DFT-PBEsol gives La4SnSe3 (space group I4/mmm) (-0.8% uniaxial strain along [100]) a lowest Γ-point phonon frequency excluding acoustic modes (imaginary reported as negative) of 64.83 cm⁻¹. rVV10 predicts that Sn3S4Se2 (space group Cm) has a volume per atom of 25 Å^3/atom.